formula, symmetry, system, method, remark, surface energy γ [J/m^2]
SnNi2Sc2, P4/mbm, "(201) facet, ISPIN = 1", DFT (r2SCAN), -, 1.34
MgNiIr, Imma, (001) surface, DFT (r2SCAN), -, 1.80
Ir2Ru, Immm, (013) facet, DFT (r2SCAN), -, 2.63
ZrYGe, P4/nmm, (001) facet, r2SCAN+rVV10, -, 0.98
GaNi9Y2, Cmmm, (101) facet, DFT (r2SCAN), -, 2.01
InGeTe2, R-3m, (21-34) facet, r2SCAN+rVV10, -, 0.41
Al3GaW3Ge2, C2, (110) facet, DFT (r2SCAN), -, 1.96
Bi3Ni, Pnma, "(103) facet, ISPIN = 1", r2SCAN+rVV10, -, 0.36
AlFe4Ge, C2/m, (20-1) facet, DFT (r2SCAN), -, 1.83
ReSc6Sb2, P-62m, (10-10) facet, r2SCAN+rVV10, -, 1.23
InAu4Cu3, I4/mmm, (112) facet, DFT (r2SCAN), perhaps lowered by a distortion, 0.99
scheelite-type LaAsO4, -, (114) facet, DFT (r2SCAN), -, 0.99